Calculated properties

According to DFT-HSE06, a (11-20) film of PdTe (about 10 Å thick, with Pt for the outermost Pd) has a work function of 4.80 eV.
At the DFT-r2SCAN level, IrFeYSi2(100) surface in I-4m2 (4.0 Å film) shows a work function of 4.03 eV.